{"compound": "θ-Al2O3", "space_group": "C2/m", "system": "N on O's site next to a vacancy of Al, charge -3, spin 1/2, on the Al site with 4 O at a mean 1.77 Å and the O site with 3 Al at a mean 1.83 Å, about Cs symmetry, nucleus: O with 4 Al at 1.80 to 2.03 Å, 2.46 Å from the atom with the most spin, mean of 2 alike", "method": "r2SCAN on HSE06 geometries", "remark": "in a test radical the isotropic part was over 25% off the all-electron value", "isotropic ¹⁷O hyperfine coupling a [MHz]": -17.7, "axial ¹⁷O hyperfine coupling b (A∥ = a + 2b) [MHz]": -5.58}
{"compound": "CH3CCH2 on the (101) face of Al/Cu-terminated θ-CuAl2", "method": "rev-vdW-DF2", "remark": "this method missed its lab check", "formation energy (against CH4(g) and H2(g)) [eV]": 2.54}
{"compound": "8-formula-unit perovskite SrHfO3 cell containing 1 In in place of Hf and 1 H on interstitial sites", "system": "lowest arrangement found, stress-free, space group P1, pseudocubic axes a ≤ b ≤ c", "method": "r2SCAN+rVV10", "remark": "this method missed its lab check", "soft-mode frequency along a [cm-1]": 244, "soft-mode frequency along b [cm-1]": 208, "soft-mode frequency along c [cm-1]": 197, "soft-mode share of the ionic permittivity along a": 0.12, "soft-mode share of the ionic permittivity along b": 0.18, "soft-mode share of the ionic permittivity along c": 0.37}
{"compound": "indium gallium oxide (amorphous, 1 In per 1 Ga)", "system": "O atom (bonded to 2 In and 1 Ga at 1.81 to 2.18 Å), defect-free, quenched sample 7", "method": "r²SCAN", "remark": "such values missed their lab check; a learned potential made the glass", "quadrupole coupling C_Q of ¹⁷O [MHz]": 6.64, "field-gradient asymmetry η": 0.05}
{"compound": "dried amorphous SiO2 substrate with exposed, strained silicon sites and 1.4 × 10¹⁴ free OH groups per cm²", "system": "Si atom (bonded to 3 O and C) of intact adsorbed (3-aminopropyl)triethoxysilane, coverage 0.69 per nm²", "method": "r2SCAN+rVV10", "remark": "one small patch, and a learned potential made the glass; the surface is metastable, as it has a lower form", "shortest bond length Si-O [Å]": 1.63, "longest bond length Si-O [Å]": 1.65, "bond length Si-C [Å]": 1.84, "height above the adsorbate-free surface's top heavy atom [Å]": 1.1}
{"compound": "wurtzite AlN", "space_group": "P63mc", "system": "W on Al's site, charge 0, spin 3/2, about Cs symmetry, nucleus: W with 4 N at 2.00 to 2.18 Å, part of the defect and with the most spin", "method": "HSE", "remark": "transition-metal guests' couplings missed their lab check; the ground state is unsure; much of the isotropic part may be the PAW potential's error; the PAW potential made test molecules' isotropic parts too large; the orbital term is left out, and may be large; the isotropic part lacks core polarization; in a test radical the isotropic part was over 25% off the all-electron value", "principal ¹⁸³W hyperfine value (smallest in size) [MHz]": 11.6, "principal ¹⁸³W hyperfine value (middle in size) [MHz]": -42.6, "principal ¹⁸³W hyperfine value (largest in size) [MHz]": -42.9}
{"compound": "the aqueous cleavage of the Ge-Ge bond of GeH2(GeH3)-GeH3 (a cluster model of germanium) by HF", "system": "4 further explicit waters, etchant at 1 mol/L, direct path with no adduct", "method": "PBE0-D3(BJ)/SMD//B3LYP-D4", "remark": "this method missed its lab check; a structure keeps a stray imaginary mode", "Gibbs energy of the transition state relative to the separated reactants (Ge-F forms, Ge-Ge breaks and 4 H transfers, 25 °C) [kJ/mol]": 158.8}
{"compound": "Cu", "space_group": "Fm-3m", "system": "Ta-S pair (Ta on Cu's site and S on Cu's site), 108-site supercell, 3.94 Å apart, on lattice sites 3.57 Å apart, sharing no host neighbours", "method": "r²SCAN", "shortest S-Cu distance [Å]": 2.38, "displacement of S off the lattice site [Å]": 0.32}
{"compound": "rutile O2Sn", "space_group": "P42/mnm", "system": "Ir substituting for Sn (Ir_Sn), net spin 2 μB at charge +1 and 1 μB at charge 0", "method": "DD-r2SCAN", "remark": "such barriers missed their lab check, and real ones can be far lower", "classical capture barrier from the configuration-coordinate curves (electron capture at charge +1) [eV]": 0.41, "Marcus capture barrier (electron capture at charge +1) [eV]": 0.41, "classical capture barrier from the configuration-coordinate curves (hole capture at charge 0) [eV]": 0.79, "Marcus capture barrier (hole capture at charge 0) [eV]": 0.75}
{"compound": "Zn2SnO4 (P4122) with 12.5% W substitution for Sn (1.5×10²¹ cm⁻³)", "system": "periodic array of neutral dopants, at the undoped r2SCAN lattice", "method": "r²SCAN", "remark": "not checked against measurements; dopant states pin the Fermi level, so the carrier count is an estimate", "change from spin-orbit coupling in the Fermi level's depth in the band (undoped host with as many electrons in rigid bands) [eV]": 0.000}
{"compound": "H-terminated Si(100)-(2×1) (one H per dimer atom)", "system": "those unreacted Si-H bonds that were held in place (6 per cell) around the step Si-H* + HfCp(NMe2)3 → Si-Hf(C5H5)(NMe2)2* + HNMe2, 1.2 nm² cell", "method": "finite-field PBEsol", "remark": "not checked against measurements; the product may have lower forms; each bond is taken as a local mode", "summed infrared intensity of their stretches (after the step, field normal to the surface) [km/mol]": 62}
{"compound": "CSi", "space_group": "P63mc", "system": "S on C's site at the C core of the Frank partial of vacancy type, 4H polytype, Burgers vector 1/4[0001], line along ⟨11-20⟩, fault plane (0001), lowest core structure found, one defect per 12.3 Å of line", "method": "HSE06 on r2SCAN geometries", "remark": "the same calculation in r2SCAN missed its lab check in Si", "binding energy to the dislocation (positive if they attract, Fermi level at mid-gap, charge +1 at the core and +2 in the bulk) [eV]": 1.63, "binding energy to the dislocation (positive if they attract, charge +2) [eV]": 1.25, "binding energy to the dislocation (positive if they attract, charge +1) [eV]": 2.65, "binding energy to the dislocation (positive if they attract, charge 0) [eV]": 3.42}
{"compound": "the product complex of the gas-phase ligand exchange Ni(acac)2 + AlH(CH3)2 → NiH(acac) + Al(acac)(CH3)2", "system": "triplet; acac: acetylacetonate", "method": "ωB97X-D3(BJ)", "O-Al distance (additional bond between the two reactants) [Å]": 1.85, "O-Al Mayer bond order (additional bond between the two reactants)": 0.60, "total Hirshfeld charge on the first reactant's atoms [e]": 0.16, "net spin population on the first reactant's atoms": 1.83}
{"compound": "titanium diffusion along the CSL heterointerface of Cu(111) and β-phase Si3N4(0001)", "system": "matched at 9:1 surface cells, rotated by 0°, Si3N4 strained by -0.3% and -0.3%", "method": "GGA-PBEsol", "remark": "the same calculation in r2SCAN missed its lab check; an idealized interface", "activation energy including any defect formation (along [-101]) [eV]": 1.56, "activation energy including any defect formation (along [1-21]) [eV]": 1.56}
{"compound": "amorphous In-Zn oxide (In:Zn = 1:5)", "system": "Zn atom (bonded to 4 O; 2.82 Å from the defect) at an O vacancy holding one H (charge +1; as H on metal; the missing O was bonded to 1 In and 3 Zn; nearest metals Zn at 2.1 Å, Zn at 2.2 Å, Zn at 2.4 Å, In at 2.4 Å and Zn at 3.1 Å)", "method": "r²SCAN", "remark": "such values missed their lab check; a learned potential made the glass; the sign means little, as η is near 1", "quadrupole coupling C_Q of ⁶⁷Zn [MHz]": 17.1, "field-gradient asymmetry η": 0.97}
{"compound": "ferroelectric Pca2_1 ZrO2(001) film sandwiched between W(110) electrodes under short-circuit conditions", "system": "8 cation planes thick, bcc W strained to fit the film, abrupt single-domain model, polarization counted from cubic fluorite, with 1/2 O added and 1/2 H added for each outermost cation at its top interface, polarized away from the top interface", "method": "HSE06 band edges on the r2SCAN+rVV10 line-up", "remark": "this method missed its lab check", "electron barrier (interface that the polarization points away from) [eV]": 1.85, "electron barrier (interface that the polarization points toward) [eV]": 2.30, "hole barrier (interface that the polarization points away from) [eV]": 3.69, "hole barrier (interface that the polarization points toward) [eV]": 3.24}
{"compound": "V_N–Cl complex near the Si3N4/polar Al0.25Ga0.75N interface", "system": "1.2 Å into the amorphous Si3N4 from interface 1, the metal face, (0001), of Al0.25Ga0.75N against Si3N4", "method": "TASK", "remark": "one site in one model; shallow levels aren't counted; includes a wider rearrangement of the stack", "stable charge with the Fermi level at the VBM of Al0.25Ga0.75N [e]": 2, "stable charge with the Fermi level at the CBM of Al0.25Ga0.75N [e]": 0.00}
{"compound": "the gas-phase insertion AlCl3 + GeH2 → Al(GeH2Cl)Cl2", "method": "transition-state theory with Eckart tunneling on PBE0-D3(BJ)//ωB97X-D3(BJ)", "remark": "the same calculation in ωB97M-V missed its lab check on rates; in ωB97M-V at 300 °C it's limited by collisions, so only an upper bound; overstated, as the saddle lies below the reactants; may be far slower at low pressure", "log10 of the rate constant in cm³ molecule⁻¹ s⁻¹ (100 °C, high-pressure limit)": -9.5, "log10 of the rate constant in cm³ molecule⁻¹ s⁻¹ (200 °C, high-pressure limit)": -9.4, "log10 of the rate constant in cm³ molecule⁻¹ s⁻¹ (300 °C, high-pressure limit)": -9.4, "log10 of the rate constant in cm³ molecule⁻¹ s⁻¹ (400 °C, high-pressure limit)": -9.4}
{"compound": "post-reaction complex for the gas-phase ligand metathesis NiCl2 + AlI3 → NiClI + AlClI2", "system": "triplet", "method": "r2SCAN-D4//ωB97X-D3(BJ) (ωB97X-V for some structures)", "remark": "not checked against measurements", "enthalpy at 298 K relative to the separated reactants [kJ/mol]": -203.8}
{"compound": "monoclinic O2Zr", "system": "complex of an interstitial H atom and Cl substituting for O (H_i–Cl_O), charge -1, spin 1/2, on the O site with 3 Zr at a mean 2.09 Å, about C1 symmetry, nucleus: Zr with 7 O at 2.05 to 2.34 Å and 1 Cl at 3.28 Å, 4.02 Å from the atom with the most spin", "method": "HSE", "remark": "hardly checked against measurements for such a metal; much of the isotropic part may be the PAW potential's error; the isotropic part is numerically unsure by about 3 MHz; the orbital term is left out, and may be large; the isotropic part lacks core polarization", "isotropic ⁹¹Zr hyperfine coupling a [MHz]": 4.06}
{"compound": "Ni-for-Al substitution at the Σ5 (310)[001] symmetric tilt grain boundary in IrAl of CsCl type", "system": "one solute atom per 0.85 nm²", "method": "r²SCAN", "remark": "not checked against measurements", "segregation energy from a substitutional site in bulk IrAl (negative if bound) (most stable site) [eV]": -0.28}
{"compound": "zinc-blende ZnS", "space_group": "F-43m", "system": "Au on Zn's site, net spin 1 μB at charge 0 and 0 μB at charge -1", "method": "HSE", "remark": "such values missed their lab check", "relaxation energy (charge 0, from the geometry of charge -1) [eV]": 0.29, "Huang Rhys factor (charge 0, from the geometry of charge -1)": 25, "effective phonon energy (charge 0, along the 0/-1 configuration coordinate) [meV]": 9, "relaxation energy (charge -1, from the geometry of charge 0) [eV]": 0.32, "Huang Rhys factor (charge -1, from the geometry of charge 0)": 27, "effective phonon energy (charge -1, along the 0/-1 configuration coordinate) [meV]": 10}
{"compound": "gaseous Ir(CO)", "system": "name: carbonyliridium", "method": "binary-encounter-Bethe (BEB) theory on G0W0 levels//ωB97X-D3(BJ)", "remark": "not checked against measurements", "total electron-impact ionization cross section at 10 eV [Å²]": 0.421, "total electron-impact ionization cross section at 12 eV [Å²]": 1.48, "total electron-impact ionization cross section at 15 eV [Å²]": 2.93, "total electron-impact ionization cross section at 20 eV [Å²]": 5.13, "total electron-impact ionization cross section at 30 eV [Å²]": 8.00, "total electron-impact ionization cross section at 50 eV [Å²]": 10.1}
{"compound": "AlRu", "space_group": "Pm-3m", "system": "randomly placed Pd atoms on Ru sites, 2.8 per 100 lattice sites, or 6% of the Ru sites, atoms at rest, averaged over directions", "method": "PBEsol + Kubo-Greenwood", "residual resistivity [μΩ cm]": 5.9, "residual resistivity per defect concentration [μΩ cm per % of sites]": 2.1}
{"compound": "bixbyite In2O3", "space_group": "Ia-3", "system": "Os substituting for In (Os_In), charge +2, spin 3/2, on the In site with 6 O at a mean 2.18 Å, about S6 symmetry, nucleus: O with 4 In at 2.11 to 2.25 Å, 4.01 Å from the atom with the most spin, mean of 6 alike", "method": "HSE", "principal ¹⁷O hyperfine value (smallest in size) [MHz]": -0.32, "principal ¹⁷O hyperfine value (middle in size) [MHz]": -0.41, "principal ¹⁷O hyperfine value (largest in size) [MHz]": -1.12, "core-polarization part of the isotropic ¹⁷O hyperfine coupling [MHz]": 0.11}
{"compound": "product complex of the gas-phase protolysis Ti(N(CH3)2)3Cp + HCOOH → Ti(N(CH3)2)2(HCOO)Cp + HN(CH3)2", "system": "singlet", "method": "PBE0-D3(BJ)//ωB97X-D3(BJ)", "remark": "not checked against measurements", "enthalpy at 298 K relative to the separated reactants [kJ/mol]": -102.2}
{"compound": "distorted, bare (100) slab of cubic TaN", "system": "surface Ta atom (bonded to 5 N, and to N of the adsorbate; 0.6 Å below the adsorbate-free surface's top heavy atom; one of 2 alike) beside intact adsorbed N2H4, coverage 0.65 per nm²", "method": "PBEsol ΔSCF on r2SCAN+rVV10 geometries", "remark": "its lab check passed, but had no case like this; the thin slab distorts; the surface is metastable, as it has a lower form; the slab is probably too thin, so it may be 0.4 eV off", "core-level Ta 4f7/2 binding-energy shift (relative to the substrate's own line) [eV]": -0.26}
{"compound": "a 2-atom Ti cluster on monolayer MoS2", "system": "lowest form found, unreacted with the surface", "method": "rev-vdW-DF2", "remark": "the same calculation in r2SCAN+rVV10 missed its lab check; the intact adatom is only metastable; rests on an intact structure that is metastable against reacting with the surface", "binding energy per atom against isolated adatoms (positive if bound) [eV]": 0.53, "energy to detach one atom as an isolated adatom [eV]": 1.05}
{"compound": "Al(CH3CH(CH2)CH3)(EtCp) adsorbed on Al-terminated NiAl(100)", "method": "rev-vdW-DF2", "remark": "an adsorbate's ring lies on the surface, and has nearly left its metal; some starts fell apart, so it may be short-lived", "shortest bond from adsorbate Al to surface Al [Å]": 2.70, "shortest bond from adsorbate C to surface Al [Å]": 2.02, "longest Al-C bond length within the adsorbate [Å]": 2.03, "longest C-C bond length within the adsorbate [Å]": 1.57}
{"compound": "oxygen interstitial (O_i) in a-In-Ga-Zn-O with In:Ga:Zn = 1:3:6", "system": "mean over sites", "method": "HSE", "remark": "a learned potential made the glass; not checked against measurements; it may sooner change its charge at most sites; a lower hop is often missed", "lowest single-hop barrier (charge 0, the O-O bond passes to another pair of O) [eV]": 1.44}
{"compound": "Ta3N5 (amorphous)", "system": "one H2 molecule, at one cell's bottleneck, in a ring of 4 Ta and 4 N atoms, centred 1.9 Å from the nearest atom of the undisturbed glass, closest contact H to N 1.90 Å, at the transition state", "method": "r2SCAN+rVV10", "remark": "a learned potential made the glass; bonds of the glass change; for the intact gas, which may also react with the glass", "Bader charge of the molecule [e]": -0.03, "bond length in the molecule [Å]": 0.775, "largest displacement of an atom of the glass [Å]": 0.40, "strain energy of the glass [eV]": 0.48}
{"compound": "indium zinc oxide (amorphous, 1 In per 3 Zn)", "system": "O atom (neighbours In at 2.11 Å (which has 5 O), In at 2.12 Å (6 O), In at 2.13 Å (3 O); 2.67 Å from the defect) at an O vacancy holding one H (charge -1; as H on metal; the missing O was bonded to 2 In and 2 Zn; nearest metals Zn at 2.1 Å, In at 2.2 Å, In at 2.3 Å, Zn at 2.8 Å and Zn at 3.0 Å)", "method": "LAK ΔSCF on r2SCAN geometries", "remark": "not checked against measurements; a learned potential made the glass; it may ionize in a larger cell; metals trap two of the electrons, and in HSE06 such forms are almost never as stable as charge +1; without the cell's charged background, about 0.2 eV higher per unit of positive charge", "core-level O 1s binding-energy shift (relative to its element's mean in the defect-free film) [eV]": -0.27}